Simulation summary

| Crystal | Symmetry | Case | Theory | Remark | Result |
|---|---|---|---|---|---|
| polar o-ZrO₂ with 6.25% of the cations replaced by Er and 1.56% of the O sites left vacant as compensation | - | (111) film, -2% epitaxial strain, one Zr₃₀Er₂O₆₃ SQS supercell | DFT-LDA | not checked against measurements | unit-cell dimension a 5.171 Å; unit-cell edge b 4.997 Å; cell parameter c 5.038 Å |
| aqueous-phase conversion of [WO₂(C₂H₃O₂)(OH)₂(H₂O)]⁻ to [WO₂(C₂H₃O₂)(OH)₃]²⁻ with release of H⁺ | - | ligand, in any protonation state: acetate | PBE0-D3(BJ)/SMD//B3LYP-D4 with 12 explicit outer waters | the same calculation in ωB97M-V/SMD missed its lab check; the method's mean absolute error on like measurements is 2.2 log units | ionisation constant pKa at 25 °C 7.4 |
| adlayer of EtCp on Ni-terminated δ-Ni2Si(100) (axes b < a < c) | - | periodic surface cell of 1.57 square nanometres | RPBE//rev-vdW-DF2 | not checked against measurements | mean formation energy per adsorbate at 0.6 per nm², against CH₄(g) and H₂(g) 7.60 eV; mean formation energy per adsorbate at 1.3 per nm², against CH₄(g) and H₂(g) 7.68 eV; mean formation energy per adsorbate at 1.9 per nm², against CH₄(g) and H₂(g) 7.74 eV; mean formation energy per adsorbate at 2.5 per nm², against CH₄(g) and H₂(g) 8.07 eV; mean formation energy per adsorbate at 3.8 per nm², against CH₄(g) and H₂(g) 8.82 eV |
| a-InGaZnO₄ | - | O atom (neighbours Ga at 1.90 Å (which has 4 O), In at 2.18 Å (5 O), In at 2.23 Å (6 O), In at 2.56 Å (6 O)), undefected host, quenched structure no. 5, broadening width 1 eV, energies corrected to reproduce the experimental peak in ZnO | r2SCAN with half a core hole | such values missed their lab check; a learned potential made the glass | onset energy of the oxygen K-edge NEXAFS spectrum at the 0.25 Mb level 531.87 eV; E_centroid (O K-edge XAS, 528–548 eV) 538.38 eV; O K-edge XAS peak position (1st of 2 peaks) 533.3 eV; absorption peak position E_peak at the O K edge (peak 2 of 2) 538.7 eV |
| GaAs (gallium(III) arsenide) | - | arsenic antisite on the gallium site (AsGa), spin-polarized, total moment 0 μB at charge state +2 and 1 μB at charge state +1 | HISS | such barriers missed their lab check, and real ones can be far lower | Marcus barrier for electron capture in charge state +2 1.00 eV; height of the crossing point above the initial-state minimum in the configuration coordinate diagram, hole capture at q = +1 0.44 eV; nonradiative hole capture barrier in the Marcus approximation, charge state +1 before capture 0.35 eV |
| acetone adsorbed on bare Si(100), with buckled dimers (p(2×2)) | - | not dissociated, surface concentration 0.85E14 cm-2 | HSE06-D3//r2SCAN+rVV10 | the same calculation in r2SCAN+rVV10 missed its lab check | adsorption energy (negative if bound) -2.19 eV |
| CoCl₂⁺ + O + 2e⁻ channel in electron ionization of gaseous CoOCl₂ | - | - | r2SCAN-D4//ωB97X-D3(BJ) | not checked against measurements | E_th (thermochemical, 0 K) 12.84 eV |
| monoclinic HfO2 | P21/c | F on O's site, charge +1, at a 3-fold site of O, C1 symmetry, atom: the defect's F, with 3 Hf and 2 O as neighbours | HSE06 at r2SCAN's lattice | - | largest wavenumber from the one-atom partial Hessian (rest of the lattice frozen) 460 cm⁻¹ |